First-principles data

According to r2SCAN, an O atom (bonded to 1 In and 2 Ga; 3.30 Å from the defect) at an O vacancy (charge 0; the missing O was bonded to 3 In and 1 Ga; nearest metals Ga at 1.6 Å, In at 1.8 Å, In at 2.4 Å, In at 2.7 Å and In at 3.4 Å) in non-crystalline In–Ga–Zn oxide with [In]:[Ga]:[Zn] = 3:1:1 (remark: not checked against measurements; a learned potential made the glass; with the core hole its sign may differ) has an initial-state O 1s core-level binding energy shift relative to the O average in the defect-free film of 0.14 eV and a ΔEB(O 1s, initial state) with respect to the same site in the defect-free cell of -0.05 eV.
At the B3LYP-D4/C-PCM level, Si–Ge bond oxidation by peracetic acid in water (SiF₃–GeH₃ cluster model of SiGe) (3 additional explicit water molecules, 1 M etchant, stepwise oxidation) (remark: this method missed its lab check; ωB97M-V's barriers for Ge and SiGe are far above those from measured etch rates) shows an increase in Gibbs energy at 25 °C across the pair of points setting the barrier in ωB97M-V of 29.0 kJ mol⁻¹.
At the r2SCAN level, an O atom (of a hydroxyl; neighbours Zn at 2.14 Å (which has 5 O), In at 2.17 Å (6 O), In at 2.22 Å (6 O); H at 0.980 Å; 0.98 Å from the defect) at interstitial H (charge +1; as a hydroxyl; nearest metals In at 2.6 Å, In at 2.6 Å, Zn at 2.7 Å, Zn at 2.8 Å and Zn at 3.0 Å) in a-In-Zn-O (cation ratio In:Zn = 2:1) (remark: not checked against measurements; a learned potential made the glass; includes a lasting rearrangement of the glass; without the cell's charged background, about 0.2 eV higher per unit of positive charge; with the core hole its sign may differ) shows an initial-state O 1s core-level binding energy shift relative to the O average in the defect-free film of 1.10 eV and a ΔEB(O 1s, initial state) with respect to the same site in the defect-free cell of 1.25 eV.
According to r²SCAN on HSE06 geometries, the O-vacancy pair (O(N)–V(Ga)) in wurtzite gallium(III) nitride (charge -1, spin 1/2, about C1 symmetry, nucleus: Ga with 4 N at 1.92 to 1.95 Å, 1.92 Å from the atom with the most spin) (remark: the isotropic part lacks core polarization; in a test radical the isotropic part was over 25% off the all-electron value) has an isotropic hf interaction constant a of ⁶⁹Ga of -104 MHz and a b(⁶⁹Ga) (axial hf term, A∥ = a + 2b) of 0.87 MHz.
According to HSE06, C replacing Al in magnesium aluminum oxide spinel (space group Fd3̄m) (remark: this method missed its lab check on levels) has an emission linewidth at 300 K for hole capture by the 0 charge state of 1.09 eV.
According to r2SCAN, substitutional N on the O site in amorphous Ga-Zn-O (Ga:Zn = 2:1) (O site, pre-defect bonds to Ga of 1.86/1.92/2.02 Å, EF = EC, vs. ½N₂ and ½O₂) (remark: a learned potential made the glass; not checked against measurements, and a related check on crystals missed; a single hole may be bound too weakly; one site in one model) has an E_f (q = 0) of 4.52 eV.
According to r²SCAN + transition-state theory with a kT/h prefactor, a Si3≡Si• dangling bond near the SiO₂/Si(001) interface, model 3 (0.8 Å into the Si from interface 2, total charge +1, reaction: Si-H + H in a bond of the channel → bare Si + H2) (remark: one path at one site in one model; the H2 is bound to the site; the reactants have a lower arrangement; the same calculation in HSE06 missed its lab check) has a log10(k_forward [s⁻¹]), ZPE included, at 125 °C of 3.3 and a log10(k_forward [s⁻¹]), ZPE included, at 400 °C of 7.4.
According to r2SCAN, C (carbon) (space group Fd3̄m) (pure shear stress on the (001) plane in the [100] direction) has a G (small strain) of 590 GPa.
At the r²SCAN+rVV10 level, one W atom on a substrate-free 1H-WS₂ single layer with an isolated S vacancy in the upper atomic plane of S (at the site where it settles coming from above) (remark: this method missed its lab check) shows a height relative to the layer mid-plane (negative below) of 1.91 Å.
According to BEEF-vdW on rev-vdW-DF2 geometries, an ordered monolayer of the thiol C12H10S (R-SH → RS* + ½ H2, R = biphenyl-4-yl) on adsorbate-free Ru(0001) surface (molecular coverage 4.54 nm⁻², 2 per periodic cell) (remark: not checked against measurements) has a reaction energy per molecule relative to the uncoated surface and gas-phase molecules (negative = favorable) of -2.06 eV and a work function of the unfunctionalized surface of 5.23 eV.
At the rev-vdW-DF2//r²SCAN+rVV10 level, the reaction PH3(g) → PH2* + H* (dissociative adsorption) at the two atoms of one dimer (bare Si and bare Si) on clean silicon (001) 2×1 surface with one carbon atom just beneath the site (slab model with a 2.36 nm² lateral cell) (remark: r2SCAN+rVV10 missed its lab check on barriers; the adsorbed state is at another site) shows a forward reaction barrier from the adsorbed state of 0.69 eV.
At the r²SCAN ΔSCF on r²SCAN+rVV10 geometries level, a Zr atom (bonded to 4 Cl, and to 2 O of the surface) of intact adsorbed ZrCl4 on hydroxylated monoclinic HfO2(-111), with 2.3 terminal OH and 2.3 bridging OH per nm² (coverage 0.76 per nm²) (remark: its lab check passed, but had no case like this; its calibration, in a metal, may not carry over; at best metastable, as a reacted form is lower; a bond of the surface opens; less sure for a transition metal in a compound) shows a binding energy Eb of the zirconium 3d5/2 level with respect to the vacuum level of the surface without adsorbates (calibrated to one measured line) of 187.38 eV.
According to r²SCAN+rVV10, B₂H₆/a-Si₃N₄ (4.3 NH₂ nm⁻², 4.3 NH nm⁻²) (coverage 0.86 per nm², reacted: 1 of its B on 1 N, rearranged, and in the adsorbate 1 B-H bond opened) (remark: not checked against measurements; one small patch, and a learned potential made the glass; the surface is metastable, as it has a lower form; other products may be lower) has an energy change on reactive adsorption of the gas-phase molecule (negative if exothermic) of -0.99 eV.
According to r²SCAN+rVV10//rev-vdW-DF2, the reaction Ir(C2H4)2(acac)(g) + 47/2 O3(g) → Ir(s) + 9 CO2(g) + 47/2 O2(g) + 15/2 H2O(g) (acac: acetylacetonate) (remark: this method missed its lab check, putting depositions too far uphill) has a ZPE-uncorrected reaction energy (electronic energies only) of -91.49 eV, a reaction free energy at 200 °C with each gas at 1 bar of -101.78 eV, a reaction free energy at 300 °C with each gas at 1 bar of -104.00 eV and a reaction free energy at 400 °C with each gas at 1 bar of -106.16 eV.
According to HSE06-D3//r²SCAN+rVV10, AlMe2Cl adsorbed on hydroxylated rutile SnO2(110), with 4.7 terminal OH and 4.7 bridging OH per nm² (molecularly adsorbed at 0.78 per nm²) (remark: not checked against measurements; depends on the slab's thickness; counts from the monomer, though the vapour can be largely dimers; at best metastable, as a reacted form is lower in r2SCAN+rVV10; a bond of the surface opens) has an electronic adsorption energy ΔE_ads, exothermic negative of -1.97 eV.
At the PBEsol level, the WC-type WC (314̄2) twin boundary (remark: not checked against measurements) shows a GBE (grain boundary energy) of 3.833 J m-2.
According to HSE06, a Si atom (bonded to 3 O at 1.61 to 1.64 Å and 1 Si at 2.46 Å; 1.2 Å from the defect's centre; 5.5 Å into the amorphous SiO2 from the interface) at an O vacancy (charge 0; 4.6 Å into the amorphous SiO2 from the interface) in a stack of (100)-oriented orthorhombic Hf₀.₅Zr₀.₅O₂ on amorphous SiO₂ (remark: one small model of the interface; the alloy is an ordered stand-in) has an IAO partial charge on Si in the ground state of 1.42 e.
At the r²SCAN+rVV10 level, Ag_2/AlN(101̄0) (clean surface) (most stable flat-lying geometry) shows a minimum Ag-Ag interatomic distance in the cluster of 2.63 Å, a shortest distance to a surface N atom of 2.30 Å, a total Bader charge of the cluster of -0.24 e, a net Hirshfeld spin moment of the cluster of 0.0 μB and a metal–support adhesion energy of the whole cluster, with the free cluster held in its adsorbed shape (positive if bound) of 2.80 eV.
At the HSE06 on r²SCAN geometries level, an O atom (bonded to 1 Ga and 3 Zn; 3.60 Å from the defect) at an O vacancy holding two H (charge 0; as two H on metals; the missing O was bonded to 1 Ga and 3 Zn; nearest metals Zn at 1.7 Å, Zn at 1.9 Å, Zn at 2.5 Å, Ga at 3.1 Å and In at 3.4 Å) in InGaZnO₄ with an amorphous structure (remark: such values missed their lab check; a learned potential made the glass) shows a C_Q (e²qQ/h) of ¹⁷O of -2.68 MHz.
At the optB88-vdW//rev-vdW-DF2 level, the reaction Ta(CH3)3Cl2* → Ta(CH3)2Cl2* + CH3* on Si-terminated TaSi2(10-12) (remark: the same calculation in rev-vdW-DF2 missed its lab check) shows an intrinsic activation energy of the surface step, from the adsorbed reactant of 0.29 eV and an ETS relative to the gas-phase reactant of -0.80 eV.
According to r²SCAN with semicore states, an O atom (bonded to 4 In at 2.08 to 2.23 Å) in In₂O₃ with an amorphous structure (defect-free, melt-quenched sample 1) (remark: such values missed their lab check; a learned potential made the glass) has a C_Q (e²qQ/h) of ¹⁷O of -2.80 MHz.
At the LAK on r²SCAN geometries level, an O atom (bonded to 1 In, 1 Ga and 1 Zn; 3.13 Å from the defect) at an O vacancy (charge 0; the missing O was bonded to 1 Ga and 2 Zn; nearest metals Ga at 1.5 Å, Zn at 1.6 Å, Zn at 1.7 Å, Zn at 3.2 Å and Ga at 3.3 Å) in amorphous In-Ga-Zn oxide (In:Ga:Zn = 1:1:2) (remark: such values missed their lab check; a learned potential made the glass) shows a C_Q (e²qQ/h) of ¹⁷O of 5.38 MHz.
According to scalar-relativistic CCSD(T), an isolated pair of neutral Cu and Tc atoms (lowest electronic state found, head-on collision, by centre-of-mass energy) (remark: not checked against measurements; less sure, as one determinant describes the pair poorly) has a closest-approach distance at 10 eV of 1.538 Å, a closest-approach distance at 30 eV of 1.298 Å, a closest-approach distance at 100 eV of 1.038 Å and a closest-approach distance at 300 eV of 0.814 Å.
At the PBEsol level, PdZr₂H₂ (space group I4/mmm) (r2SCAN-optimized geometry) shows a ρ₀λ product along a (constant mean free path approximation) of 9.17 ×10⁻¹⁶ Ω m², a c-axis ρ₀λ figure of merit in the constant-mean-free-path approximation of 9.34 ×10⁻¹⁶ Ω m² and a ρ×λ figure of merit (constant mean free path, from the isotropic average of the conductivity tensor) of 9.22 ×10⁻¹⁶ Ω m².
At the r2SCAN level, an O atom (bonded to 2 In and 1 Ga; 2.95 Å from the defect) at an O vacancy (charge +2; the missing O was bonded to 4 In; nearest metals In at 2.0 Å, In at 2.3 Å, In at 2.4 Å, In at 2.4 Å and Ga at 3.3 Å) in amorphous In-Ga-Zn oxide (In:Ga:Zn = 3:1:2) (remark: not checked against measurements; a learned potential made the glass; includes a lasting rearrangement of the glass; without the cell's charged background, about 0.2 eV higher per unit of positive charge; with the core hole its sign may differ) shows an initial-state O 1s core-level binding energy shift relative to the O average in the defect-free film of -0.01 eV and a ΔEB(O 1s, initial state) with respect to the same site in the defect-free cell of 0.35 eV.
According to BEEF-vdW on rescaled rev-vdW-DF2 geometries, Sn in place of one Mo atom 0.6 Å below the Si-terminated Mo3Si(110) surface (remark: the same calculation in rev-vdW-DF2 missed its lab check on pure metals) has a Sn-for-Mo substitution energy vs. α-Sn(s) and Mo(s) of 0.94 eV and an energy change on moving the impurity to this site from an equivalent site 4.1 Å below the surface of -1.96 eV.
At the r²SCAN+rVV10 level, the etch step SOCl2(g) → Cl (on 1 Ti) + SOCl (on 1 O and 1 Ti) (SOCl2 breaking its S-Cl bond) on TiO₂(101) (anatase, clean surface) (simulation box with 1.16 nm² in-plane area) shows a HOMO level of the slab before the etch step (E_vac = 0) of -7.85 eV, an energy of the lowest unoccupied state of the initial slab, referenced to vacuum of -4.97 eV and a change in surface-normal dipole per cell at the TS vs. the pre-reaction surface (outward positive) of -0.22 e Å.
According to DD-PBE0 on HSE06 geometries, O replacing N in BN (boron nitride) (space group F4̄3m) (charge 0, spin 1/2, about Td symmetry, nucleus: N with 4 B at 1.56 to 1.57 Å, 3.88 Å from the atom with the most spin, mean of 12 alike) (remark: this charge is never the stable one; may not be the lowest state of this charge; not fully relaxed; the cell is far too small for this state) has a ¹⁴N isotropic hyperfine coupling constant of 12.2 MHz, a ¹⁴N dipolar HFCC A_dip (A∥ = A_iso + 2A_dip) of 0.01 MHz, an e²Qq/h (¹⁴N) of 0.05 MHz and a spin density integrated over the atom's Voronoi cell of 0.004 electrons.
At the LAK + Landauer transport level, the asymmetric 61.9° grain boundary (1 -5 5)/(-7 -1 1) (Σ17) in L12 Zr3Al (remark: the same calculation in r2SCAN missed its lab check on pure metals' clean boundaries; may depend on the cell's size; a form of nearly equal energy has another resistance) shows a specific resistance of 3.17 fΩ m², a R̄ (incident from (1 5̄ 5) grain) of 62.1 %, a R̄ (incident from (7̄ 1̄ 1) grain) of 62.5 % and a Landauer conductance divided by cross-sectional area of 0.1965 ×10¹⁵ S/m².
According to r²SCAN+rVV10//rev-vdW-DF2, I atom adsorbed on the Hf/N-terminated (100) surface of HfN (remark: the same calculation in rev-vdW-DF2 missed its lab check; the program warned about an electronic state) has an adsorbate binding energy (negative = attractive) of -4.06 eV and a ΔE_form (ref. HI(g) and H₂(g)) of -2.96 eV.
At the ωB97X-D3(BJ) level, gaseous MoCp2H⁻ (singlet, anion of: bis(cyclopentadienyl)hydridomolybdenum) shows a net atomic charge of molybdenum in the Hirshfeld scheme of 0.26 e, a Hirshfeld group charge q(Cp) per ligand of -0.55 e and a Hirshfeld charge of the lone H atom attached to the central Mo atom of -0.14 e.
According to RPBE on r²SCAN geometries, an extra Si atom in amorphous Ti47N33O20 (relaxed from the largest voids, mean over sites) (remark: not checked against measurements; a learned potential made the glass) has a formation energy with μ_Si = E(bulk Si) of 1.34 eV.